DFT (r2SCAN) gives YIr3Si2 in P6/mmm, no. 191 a volume per atom of 16.1 Å³/atom.
DFT (r2SCAN) predicts that NbMo5 in C2/m, no. 12 has a G of 115 GPa, an elastic modulus (E) of 299 GPa, a Poisson's ratio ν of 0.31, a ρ of 9.92 g/cm3, a bulk modulus of elasticity of 256 GPa and a universal anisotropy of 0.34.